Computed values

With PBEsol on HSE06 geometries, we obtain for a B interstitial (B(i)) in 4H-carborundum (4H polytype, charge +2, spin 1/2, about C3v symmetry, nucleus: C with 4 Si at 1.87 to 1.89 Å, 2.92 Å from the atom with the most spin, mean of 3 alike) an isotropic ¹³C hyperfine coupling a of 5.13 MHz, an axial ¹³C hyperfine coupling b (A∥ = a + 2b) of 1.27 MHz and a net spin on the atom (in its Voronoi cell) of 0.013 electrons.